{"formula": "tetragonal Ta2Ga3Ag3", "sg": "P-4m2, #115", "xc": "LDA", "remark": "doubtful: it includes the strain energy of another functional's geometry", "energy relative to the composition-weighted average of TaGa3 and TaAg3 in their I4/mmm forms [meV atom⁻¹]": 144.6}
{"formula": "Ta2GaAg5", "sg": "P-4m2", "xc": "LDA", "remark": "doubtful: it includes the strain energy of another functional's geometry", "energy relative to the composition-weighted average of TaGa3 and TaAg3 in their I4/mmm forms [meV atom⁻¹]": 23.48}